gas-phase ion-pair formation e⁻ + Sb(NEtMe)2(OH) → Sb(NEtMe)(OH)⁻ + NEtMe⁺ (rearranged) + e⁻; ωB97M-V//ωB97X-D3(BJ) (remark: not checked against measurements); thermochemical threshold energy at 0 K 6.46 eV
the gas-phase ion-pair formation e⁻ + Mn(SiH3)(CO)4 → Mn(CO)4⁺ + SiH3⁻ + e⁻; r2SCAN-D4//ωB97X-D3(BJ) (remark: not checked against measurements; a ground state's spin is unsure); thermochemical threshold energy at 0 K 9.08 eV
gas-phase dissociative ionization e⁻ + Ti(tBu)(OMe)3 → Ti(tBu)(OMe)2 + OCH3⁺ (rearranged) + 2 e⁻; B2GP-PLYP-D3(BJ)//ωB97X-D3(BJ) (remark: not checked against measurements); thermochemical threshold energy at 0 K 11.87 eV
gas-phase ion-pair formation e⁻ + Cr(CO)4(NMe3) → Cr(CO)3(NMe3)⁻ + CO⁺ + e⁻; r2SCAN-D4//ωB97X-D3(BJ) (remark: not checked against measurements; the double hybrid and the other functionals disagree); thermochemical threshold energy at 0 K 14.72 eV
gas-phase dissociative ionization of the W(CO)5–pyridine complex to the pyridine radical cation, neutral W(CO)5 and 2 electrons, py: pyridine; r2SCAN-D4//ωB97X-D3(BJ) (remark: not checked against measurements); thermochemical threshold energy at 0 K 10.51 eV
gas-phase dissociative ionization e⁻ + BMe2(CH2SiMe3) → BMe2 + CH2SiMe3⁺ (rearranged) + 2 e⁻; PBE0-D3(BJ)//ωB97X-D3(BJ) (remark: not checked against measurements); thermochemical threshold energy at 0 K 10.76 eV
gas-phase dissociative electron attachment e⁻ + As(OH)(OiPr)2 → As(OiPr)2⁻ + OH; B2GP-PLYP-D3(BJ)//ωB97X-D3(BJ) (remark: not checked against measurements); thermochemical threshold energy at 0 K 2.91 eV
gas-phase dissociative electron attachment e⁻ + TiCl4(NCMe) → TiCl4⁻ + MeCN, NCMe: acetonitrile; CCSD(T)//ωB97X-D3(BJ) (remark: not checked against measurements; some of this molecule's thresholds have a large triples correction); thermochemical threshold energy at 0 K -2.33 eV
the gas-phase dissociative electron attachment e⁻ + YCl2(OtBu) → YCl2 + OtBu⁻; ωB97M-V//ωB97X-D3(BJ) (remark: not checked against measurements); thermochemical threshold energy at 0 K 3.41 eV
polar dissociation channel e⁻ + ScCl3(THF)(g) → ScCl2(THF)⁺(g) + Cl⁻(g) + e⁻, thf: tetrahydrofuran; PBE0-D3(BJ)//ωB97X-D3(BJ) (remark: not checked against measurements); thermochemical threshold energy at 0 K 7.49 eV
gas-phase dissociative electron attachment e⁻ + RuH(iPr-amd)(CO)2 → RuH(CO)2 + iPr-amd⁻, iPr-amd: N,N'-diisopropylacetamidinato; r2SCAN-D4//ωB97X-D3(BJ) (remark: not checked against measurements); thermochemical threshold energy at 0 K 2.44 eV
the gas-phase ion-pair formation e⁻ + TeH(NEt2) → Te(NEt2)⁺ + H⁻ + e⁻; CCSD(T)//ωB97X-D3(BJ) (remark: not checked against measurements; a ground state's spin is unsure); thermochemical threshold energy at 0 K 8.98 eV
gas-phase dissociative ionization e⁻ + BCl2(NMe2) → BCl2 + NMe2⁺ (rearranged) + 2 e⁻; ωB97M-V//ωB97X-D3(BJ) (remark: not checked against measurements); thermochemical threshold energy at 0 K 11.18 eV
gas-phase dissociative electron attachment e⁻ + Y(NH2)(OiPr)2 → Y(NH2)(OiPr) + OiPr⁻; B2GP-PLYP-D3(BJ)//ωB97X-D3(BJ) (remark: not checked against measurements); thermochemical threshold energy at 0 K 3.16 eV
gas-phase dissociative ionization e⁻ + Ti(OMe)4(NHMe2) → Ti(OMe)3(NHMe2) + OCH3⁺ (rearranged) + 2 e⁻; PBE0-D3(BJ)//ωB97X-D3(BJ) (remark: not checked against measurements); thermochemical threshold energy at 0 K 11.03 eV
electron ionization of gaseous Ta(SiH3)Cl4 with neutral loss of TaCl4 to leave SiH3⁺ and 2 free electrons; CCSD(T)//ωB97X-D3(BJ) (remark: not checked against measurements); thermochemical threshold energy at 0 K 10.01 eV
dissociative attachment of a free electron to VCl3(NiPr2) (gas phase, products VCl2(NiPr2)⁻ and Cl); PBE0-D3(BJ)//ωB97X-D3(BJ) (remark: not checked against measurements); thermochemical threshold energy at 0 K 1.58 eV
gas-phase dissociative ionization MoO2Cl2(thf) + e⁻ → MoO2Cl2⁺ + C4H8O + 2 e⁻, thf: tetrahydrofuran; r2SCAN-D4//ωB97X-D3(BJ) (remark: not checked against measurements); thermochemical threshold energy at 0 K 11.90 eV
gas-phase dissociative ionization e⁻ + Al(allyl)3 → Al(allyl)2⁺ + allyl + 2 e⁻; CCSD(T)//ωB97X-D3(BJ) (remark: not checked against measurements); thermochemical threshold energy at 0 K 8.65 eV
the gas-phase dissociative ionization e⁻ + Si(NMe2)(OEt) → Si(OEt) + NMe2⁺ (rearranged) + 2 e⁻; B2GP-PLYP-D3(BJ)//ωB97X-D3(BJ) (remark: not checked against measurements); thermochemical threshold energy at 0 K 9.68 eV
Cr(CO)4⁺ + C2H4 + 2e⁻ channel in electron ionization of gas-phase Cr(C2H4)(CO)4; r2SCAN-D4//ωB97X-D3(BJ) (remark: not checked against measurements; a ground state's spin is unsure); thermochemical threshold energy at 0 K 9.20 eV
gas-phase dissociative ionization e⁻ + LaCl2(NEt2) → LaCl(NEt2)⁺ (rearranged) + Cl + 2 e⁻; PBE0-D3(BJ)//ωB97X-D3(BJ) (remark: not checked against measurements); thermochemical threshold energy at 0 K 10.29 eV
gas-phase ion-pair process e⁻ + W(PF3)4 → W(PF3)3⁺ + PF3⁻ + e⁻; PBE0-D3(BJ)//ωB97X-D3(BJ) (remark: not checked against measurements); thermochemical threshold energy at 0 K 10.24 eV
the gas-phase dissociative ionization e⁻ + NbCl5(C2H4) → NbCl4(C2H4)⁺ + Cl + 2 e⁻; ωB97M-V//ωB97X-D3(BJ) (remark: not checked against measurements); thermochemical threshold energy at 0 K 10.46 eV